Calculated properties

crystal  case  theory  remark  intrinsic coercive field from the maximum slope of the switching path, forward [MV/cm]  intrinsic switching field from the maximum slope of the energy path, backward [MV/cm]
polar o-ZrO2 co-doped on the cation sublattice with Lu (3.12%) and Ta (3.12%)  stress-free, one quasi-random Zr30LuTaO64 cell, uniform polarization reversal with the polar and spacer layers swapping roles  r2SCAN+rVV10  this method missed its lab check; another path to the same state is lower; real films switch at far lower fields  15.5  15.5
Sr-substituted polar orthorhombic Hf0.5Zr0.5O2 with Sr on 6.25% of cation sites and 3.12% of the O sites vacant to compensate it  stress-free, one quasi-random Hf15Zr15Sr2O62 cell, uniform polarization reversal with oxygen crossing the cation planes, through Pbcm  r2SCAN+rVV10  this method missed its lab check; real films switch at far lower fields  16.9  17.2
wurtzite AlN with Sc on 25% of the cation sites  stress-free, one quasi-random Al36Sc12N48 cell, uniform polarization reversal through the layered hexagonal structure  r2SCAN  the same calculation in r2SCAN+rVV10 missed its lab check; real films switch at far lower fields  18.5  17.8
gallium-doped wurtzite Al0.67Sc0.33N (8.33% of cation sites)  (0001) film at +1% biaxial strain, one quasi-random Al28Sc16Ga4N48 cell, uniform polarization reversal through the layered hexagonal structure  r2SCAN  the same calculation in r2SCAN+rVV10 missed its lab check; real films switch at far lower fields  19.6  19.6
polar orthorhombic (Pca2_1) Hf0.5Zr0.5O2, Gd on 6.25% of cation sites, Ga on 6.25% of cation sites, compensating O vacancies on 3.12% of O sites  stress-free, one quasi-random Hf14Zr14Gd2Ga2O62 cell, uniform polarization reversal with oxygen crossing the cation planes, through Pbcm  r2SCAN  the same calculation in r2SCAN+rVV10 missed its lab check; includes an atom's hop to another site; real films switch at far lower fields  21.5  16.2
polar orthorhombic (Pca21) Hf0.5Zr0.5O2 with Sc on 6.25% of the cation sites and compensating vacancies on 1.56% of the O sites  (001) film at -2% biaxial strain, one quasi-random Hf15Zr15Sc2O63 cell, uniform polarization reversal with oxygen crossing the cation planes, through Pbcm  PBEsol  the same calculation in r2SCAN+rVV10 missed its lab check; real films switch at far lower fields  19.1  19.6
polar o-HfO2 co-doped on the cation sublattice with Sc (3.12%) and Ta (3.12%)  stress-free, one quasi-random Hf30ScTaO64 cell, uniform polarization reversal through the tetragonal structure  PBEsol  the same calculation in r2SCAN+rVV10 missed its lab check; real films switch at far lower fields  17.6  19.4
polar o-ZrO2 co-doped on the cation sublattice with In (12.5%) and Nb (12.5%)  stress-free, one quasi-random Zr24In4Nb4O64 cell, uniform polarization reversal with oxygen crossing the cation planes, through Pbcm  r2SCAN+rVV10  this method missed its lab check; real films switch at far lower fields  14.2  12.9
polar orthorhombic (Pca21) HfO2 with Si on 6.25% of the cation sites  (001) film at +1% biaxial strain, one quasi-random Hf30Si2O64 cell, uniform polarization reversal through the tetragonal structure  LDA  the same calculation in r2SCAN+rVV10 missed its lab check; the polar phase is strongly distorted; the tetragonal structure is distorted; real films switch at far lower fields  12.6  18.5
lutetium-doped wurtzite GaN (16.7% of cation sites)  (0001) film at +2% biaxial strain, one quasi-random Ga40Lu8N48 cell, uniform polarization reversal through the layered hexagonal structure  LDA  the same calculation in r2SCAN+rVV10 missed its lab check; real films switch at far lower fields  29.4  29.8
Ce-doped polar orthorhombic (Pca2_1) ZrO2 with Ce on 12.5% of cation sites, the dopants filling adjacent cation planes normal to the polar phase's c axis in turn  stress-free, Zr28Ce4O64 cell, uniform polarization reversal with the polar and spacer layers swapping roles  r2SCAN  the same calculation in r2SCAN+rVV10 missed its lab check; real films switch at far lower fields  5.2  5.2
Mg-substituted polar orthorhombic Hf0.5Zr0.5O2 with Mg on 3.12% of cation sites and 1.56% of the O sites vacant to compensate it  (001) film at +2% biaxial strain, one quasi-random Zr16Hf15MgO63 cell, uniform polarization reversal with oxygen crossing the cation planes, through Pbcm  LDA  the same calculation in r2SCAN+rVV10 missed its lab check; real films switch at far lower fields  15.2  15.2
Sr/Zr co-substituted wurtzite GaN with cation-site fractions of 8.33% Sr and 8.33% Zr  stress-free, one quasi-random Ga40Sr4Zr4N48 cell, uniform polarization reversal through the layered hexagonal structure  r2SCAN  the same calculation in r2SCAN+rVV10 missed its lab check; real films switch at far lower fields  33.3  30.0
polar orthorhombic (Pca21) Hf0.5Zr0.5O2 with Ca on 3.12% of the cation sites and compensating vacancies on 1.56% of the O sites  (111) film at 0% biaxial strain, one quasi-random Zr16Hf15CaO63 cell, uniform polarization reversal with oxygen crossing the cation planes, through Pbcm  LDA  the same calculation in r2SCAN+rVV10 missed its lab check; real films switch at far lower fields  18.8  17.7
Sr-substituted polar orthorhombic HfO2 with Sr on 6.25% of cation sites and 3.12% of the O sites vacant to compensate it  stress-free, one quasi-random Hf30Sr2O62 cell, uniform polarization reversal with oxygen crossing the cation planes, through Pbcm  r2SCAN+rVV10  this method missed its lab check; real films switch at far lower fields  18.3  18.3
polar orthorhombic (Pca21) HfO2 with Nb on 12.5% of the cation sites and N on 6.25% of the anion sites  stress-free, one quasi-random Hf28Nb4O60N4 cell, uniform polarization reversal through the tetragonal structure  r2SCAN+rVV10  this method missed its lab check; the tetragonal structure is distorted; real films switch at far lower fields  16.5  16.9
wurtzite GaN with Zn on 16.7% of the cation sites and Si on 16.7% of the cation sites  stress-free, one quasi-random Ga32Zn8Si8N48 cell, uniform polarization reversal through the layered hexagonal structure  LDA  the same calculation in r2SCAN+rVV10 missed its lab check; real films switch at far lower fields  43.8  44.2
wurtzite AlN with Lu on 16.7% of the cation sites  (0001) film at +2% biaxial strain, one quasi-random Al40Lu8N48 cell, uniform polarization reversal through the layered hexagonal structure  r2SCAN  the same calculation in r2SCAN+rVV10 missed its lab check; real films switch at far lower fields  25.2  25.3
titanium-doped HfO2 in the polar Pca2_1 phase, Ti on 6.25% of cation sites  (001) film at -1% biaxial strain, one quasi-random Hf30Ti2O64 cell, uniform polarization reversal through the tetragonal structure  r2SCAN+rVV10  this method missed its lab check; real films switch at far lower fields  19.2  19.9
polar orthorhombic (Pca21) HfO2 with Ce on 6.25% of the cation sites  (111) film at +2% biaxial strain, one quasi-random Hf30Ce2O64 cell, uniform polarization reversal through the tetragonal structure  PBEsol  the same calculation in r2SCAN+rVV10 missed its lab check; real films switch at far lower fields  12.3  12.2
polar orthorhombic (Pca21) Hf0.5Zr0.5O2 with Al on 12.5% of the cation sites and F on 6.25% of the anion sites  stress-free, one quasi-random Hf14Zr14Al4O60F4 cell, uniform polarization reversal through the tetragonal structure  r2SCAN  the same calculation in r2SCAN+rVV10 missed its lab check; a more distorted form of the stress-free polar phase is lower; the tetragonal structure is distorted; real films switch at far lower fields  25.9  16.0
HfO2 with molybdenum on 6.25% of its cation sites and charge-compensating vacancies on 3.12% of its cation sites, in the polar orthorhombic Pca2_1 phase  stress-free, one quasi-random Hf29Mo2O64 cell, uniform polarization reversal with oxygen crossing the cation planes, through Pbcm  PBEsol  the same calculation in r2SCAN+rVV10 missed its lab check; real films switch at far lower fields  19.6  22.9
Li/B co-substituted wurtzite ZnO with cation-site fractions of 16.7% Li and 16.7% B  stress-free, one quasi-random Zn32Li8B8O48 cell, uniform polarization reversal through the layered hexagonal structure  r2SCAN  the same calculation in r2SCAN+rVV10 missed its lab check; real films switch at far lower fields  22.0  30.3
polar orthorhombic (Pca2_1) Hf0.5Zr0.5O2, La on 3.12% of cation sites, Al on 3.12% of cation sites, compensating O vacancies on 1.56% of O sites  stress-free, one quasi-random Hf15Zr15LaAlO63 cell, uniform polarization reversal with oxygen crossing the cation planes, through Pbcm  PBEsol  the same calculation in r2SCAN+rVV10 missed its lab check; real films switch at far lower fields  17.2  15.2